1. sphalerite ZnSe, +3.6% biaxial strain in the (001) plane: PBEsol hole mass (harmonic mean over directions) 0.197 m_e, energy relative to the unstrained cell 12.81 meV/atom, mean in-plane stress, positive in tension 2.522 GPa [experiment: unstrained ZnSe (F-43m): hole mass 0.6 m_e (density-of-states)]
2. LiBiO₃ [R-3, rhombohedral]: PBE (remark: doubtful) hole mass (harmonic mean over directions) 3.772 m_e
3. YSc₂AlN₄ [Cm, monoclinic], +1.5% biaxial strain in the (100) plane: r²SCAN+rVV10 hole mass (harmonic mean over directions) 0.468 m_e
4. Li₂TeO₃ [C2/c, monoclinic]: PBE+D3(BJ) hole mass (harmonic mean over directions) 2.362 m_e
5. half-Heusler ScNiSb [F-43m]: revPBE hole mass (harmonic mean over directions) 0.356 m_e
6. Pb₄SSe₂Te [R3m, rhombohedral], +1% biaxial strain in the (0001) plane: LAK hole mass (harmonic mean over directions) 0.174 m_e
7. HfPtS₂Se₂, nanosheet, +1.6% biaxial strain in its plane: r²SCAN (remark: doubtful) hole mass (harmonic mean over directions) 0.400 m_e
8. SnS2, sheet, +1.5% biaxial strain in its plane: PBEsol hole mass (harmonic mean over directions) 0.471 m_e, energy relative to the unstrained cell 4.606 meV/atom, mean in-plane stress, positive in tension 1.287 N/m
9. Lu₄O₃Se₃ [Cm, monoclinic]: PBE hole mass (harmonic mean over directions) 0.463 m_e
10. ordered Si₂.₇₅Ge₀.₂₅N₄ [P1, triclinic]: PBE+D3(BJ) hole mass (harmonic mean over directions) 1.426 m_e
11. SnGeSe2 [Pmc21]: r²SCAN+rVV10 hole mass (harmonic mean over directions) 0.345 m_e
12. SrZrO₂I₂ [P4mm, tetragonal]: r²SCAN (remark: doubtful) hole mass (harmonic mean over directions) 0.767 m_e